abstraction TiF₄(g) + H(g) → TiF₃(g) + HF(g) by ωB97X-D3(BJ) -> Hirshfeld charge of Ti in the first product 0.78 e, H-F distance (new bond, second product) 0.93 Å, Mayer bond order of the new H-F bond in the second product 0.97
abstraction Ti(CH₃)Cl₃(g) + H(g) → Ti(CH₃)Cl₂(g) + HCl(g) by ωB97X-D3(BJ) -> Hirshfeld charge of Ti in the first product 0.52 e, H-Cl distance (new bond, second product) 1.28 Å, Mayer bond order of the new H-Cl bond in the second product 0.99